Q: What does r2SCAN+rVV10 give for one Cl2 molecule in a-C:H with 36 at.% H (modeled as C96H54) (at one cell's lowest site, centred 1.14 Å from the nearest atom of the undisturbed glass, closest contact Cl to H 2.44 Å, at rest) (remark: the glass is a bond-switching model; for the intact gas, which may also react with the glass)?
A: The harmonic vibrational frequency of the guest's highest mode with the glass atoms frozen is 420 cm-1, the 2nd highest harmonic vibrational wavenumber of the guest in the rigid glass is 280 cm-1, the 3rd highest harmonic normal-mode frequency of the gas species with the glass network fixed is 210 cm-1, the 4th highest harmonic frequency of the guest (host atoms fixed) is 170 cm-1, the 5th highest harmonic frequency of the guest (host atoms fixed) is 130 cm-1 and the 6th highest harmonic frequency of the guest (host atoms fixed) is 100 cm-1.

Task: estimate the PBEsol result for a 4-atom Sb cluster on bare GaN(10-10) (unreacted with the surface) (remark: the same calculation in r2SCAN+rVV10 missed its lab check).
Answer: energy of the heaped or upright form less the flat-lying form 0.79 eV

Task: estimate the harmonic transition-state theory on r2SCAN+rVV10//rev-vdW-DF2 result for the reaction Ti(NH3)Br3* → TiBr3* + NH3* on N/Ti-terminated TiN(100) (remark: the same calculation in rev-vdW-DF2 missed its lab check on barriers).
Answer: log10 of the rate constant of the forward reaction in s⁻¹ at 200 °C 4.3, log10 of the rate constant of the forward reaction in s⁻¹ at 300 °C 5.8 and log10 of the rate constant of the forward reaction in s⁻¹ at 400 °C 6.9

Task: estimate the r2SCAN result for the metal atom (of those within 4 Å) whose 1s level changes most at an O vacancy (charge +2) in amorphous InGaZnO4 cooled from the melt at 3 K/ps (remark: such values missed their lab check, which had only other elements; a learned potential made the glass; some sites include a lasting rearrangement of the glass).
Answer: unsigned ¹¹⁵In QCC (C_Q), avg. of 11 In sites 261 MHz, lowest absolute value of C_Q(¹¹⁵In) across 11 sites occupied by indium 94 MHz, max. absolute ¹¹⁵In QCC (C_Q, 11 In sites) 473 MHz, 1σ spread in the magnitude of C_Q(¹¹⁵In) across 11 In sites 111 MHz, mean absolute nuclear quadrupole coupling constant C_Q of indium-115 across the 3 sites with 4 bonded oxygen neighbours 253 MHz and mean absolute nuclear quadrupole coupling constant C_Q of indium-115 across the 6 sites with 5 bonded oxygen neighbours 260 MHz

Q: What does HSE06 on r2SCAN+rVV10 geometries give for a free-standing (100) film of 7 cation layers cut from polar orthorhombic (Pmn21) HfO2 (indexed on a 3.4 × 5.1 × 3.8 Å cell, bare) (remark: not checked against measurements; it may have no barrier to the lower form; only metastable; the k-mesh can miss a band edge)?
A: The mean IE of the two faces is 6.24 eV, the electron affinity averaged over both surfaces is 1.71 eV and the computed Eg (counting any surface states) is 4.5 eV.

Q: What does RPBE//rev-vdW-DF2 give for the reaction Rh(acac)3* → Rh(CH3C(O)CHC(CH2)O)(acac)2* + H* on Rh(111) precovered with 23.5 B per nm² (1.57 nm² cell, acac: acetylacetonate) (remark: the surface itself rearranges; the layer has a lower arrangement that the search missed; the search may have missed a lower arrangement of the layer; the reactant is unbound in this method, so this means little)?
A: The intrinsic activation energy of the surface step, from the adsorbed reactant is 1.35 eV.

Task: estimate the DD-RSH-CAM result for a Ru-for-Al substitution (Ru_{Al}) in cubic AlSb (space group F-43m).
Answer: shortest Ru–Sb separation, defect charge -2 2.62 Å and Ru dopant offset from the lattice site at q = -2 0.03 Å

Q: What does PBEsol give for polar orthorhombic (Pca21) Hf0.5Zr0.5O2 with La on 6.25% of the cation sites and compensating vacancies on 1.56% of the O sites (clamped to the polar phase's (001) plane at -3% biaxial strain, in its own lowest orientation, one quasi-random Hf15Zr15La2O63 cell) (remark: not checked against measurements)?
A: The computed Eg (counting any defect levels) is 3.6 eV.

Q: What does detailed balance with unit sticking on RPBE//rev-vdW-DF2 give for H2O(ads) on CoSi2(110) with Co/Si termination (remark: the same calculation in rev-vdW-DF2 missed its lab check on binding energies)?
A: The log10(k_des/s⁻¹) at 200 °C is 13.5, the log10(k_des/s⁻¹) at 300 °C is 13.6 and the log10(k_des/s⁻¹) at 400 °C is 13.7.

Task: estimate the r2SCAN+rVV10 result for thiophene adsorbed on bare α-MoO3(010) (coverage 0.77 per nm², intact) (remark: the gap nearly closes, so it's sensitive to the cell and method).
Answer: total Bader charge summed over the adsorbate atoms, net of nuclear charge 0.10 e and vacuum energy level shift on adsorption -0.29 eV

Q: What does r2SCAN+rVV10 give for one Ar atom in densified amorphous SiO2 (at one cell's lowest site, centred 2.77 Å from the nearest atom of the undisturbed glass, closest contact Ar to O 2.89 Å) (remark: not checked against measurements; the glass is a bond-switching model)?
A: The insertion energy (from the gas phase, negative when bound) is 0.03 eV and the zero-point energy correction to the solution energy is 0.02 eV.

Q: What does harmonic transition-state theory on r2SCAN+rVV10//rev-vdW-DF2 give for the reaction CH3N(C)CHCN(CH)CH3* + O* → CH3N(C)CHCN(C)CH3* + OH* on the Co(0001) surface (remark: the same calculation in rev-vdW-DF2 missed its lab check on barriers)?
A: The log₁₀(k1/s⁻¹), forward step, per site with θ = 1 for each adsorbed reactant, T = 200 °C is 3.4, the log₁₀(k1/s⁻¹), forward step, per site with θ = 1 for each adsorbed reactant, T = 300 °C is 5.1, the log₁₀(k1/s⁻¹), forward step, per site with θ = 1 for each adsorbed reactant, T = 400 °C is 6.2 and the base-10 logarithm of the per-site reverse rate constant in s⁻¹ at 300 °C and unit coverages is 4.2.